DFT results

With r²SCAN, we obtain for TaFeAs [Pnma] a bulk elastic modulus of 158 GPa.
Calculations on GdBiBr6 [C2] with r2SCAN+rVV10 yield a calculated VBM–CBM gap of 3.2 eV.
Calculations on Ni2Rh13 [P-1] with r²SCAN yield an enthalpy of formation of 0.2 eV atom⁻¹.
With r²SCAN, we obtain for Tb2Co2Al [Immm] an elastic shear modulus of 29 GPa and an E-modulus of 79 GPa.
Calculations on ErBi2O4Cl [P4/mmm] with r²SCAN yield a mass per unit volume of 8.61 g cm⁻³ and a ΔE vs. competing phases of -73 meV per atom.
With r²SCAN, we obtain for a V6Fe7(20-25) slab [R-3m] a γ_surf of 2.6 J/m^2.
With HSE06, we obtain for Ir2S7 [P21/m] a calculated smallest direct gap of 1.99 eV.
Calculations on Y4ZrN5 [Immm] with r²SCAN yield a V/N of 14 A^3/atom.
With r²SCAN, we obtain for BaGd2Te4 [Pnma] an elastic shear modulus of 20 GPa and an E-modulus of 52 GPa.
With r²SCAN, we obtain for HfRhGa [Pnma] a V/N of 17 A^3/atom.
With r2SCAN+rVV10, we obtain for Rb7NbAs4 [Pmn21] an elastic shear modulus of 6 GPa and an E-modulus of 17 GPa.
Calculations on a Ba5Sn3(102) slab [I4/mcm] with r²SCAN yield a γ_surf of 0.5 J/m^2.